DFT results

Task: estimate the hybrid DFT (HSE06) result for V_O + S near the interface of a-SiO₂ on a-InGaZnO₄ (model 2) (0.5 Å into the a-InGaZnO₄ from interface 1) (remark: one site in one model).
Answer: spin-only total magnetic moment of the supercell, charge state +1 1 μB, S–Si bond length, the shortest bond of the S atom, in charge state +1 2.219 Å, IAO partial charge on S (charge state +1) -0.27 e and peak single-atom spin from Hirshfeld population analysis, on S, in the +1 charge state 0.72 μB

Q: What does hybrid DFT (HSE06) give for substitutional selenium on the tungsten sublattice of an unsupported 2H-WSe₂ monolayer at 2% tensile biaxial strain (remark: may be a broken-symmetry spin state; such sites, shapes and spins missed their lab check)?
A: The total magnetic moment (spin only) in charge state 0 is 0.0 μB.